Calculated properties

AcSCl (space group P21/c) was studied in r²SCAN+rVV10, where its field gradient Vzz (Ac) equals 8.55 ×10²¹ V/m², its field gradient's asymmetry (Ac) equals 0.48, its field gradient Vzz (S) equals 0.47 ×10²¹ V/m², its field gradient's asymmetry (S) equals 0.86, its quadrupole coupling size (S) equals 0.791 MHz and its highest NQR line (S) equals 0.441 MHz.